DFT results

[HSE06 hybrid DFT] tetragonal PtNi₄Cu₄(100) surface in I4/mmm, #139, 11.4 Å thin film (remark: doubtful: a missing or small moment may come from starting with too little spin, or none): electronic DOS in a window of about ±0.2 eV centered on the Fermi energy = 0.487 states/eV per atom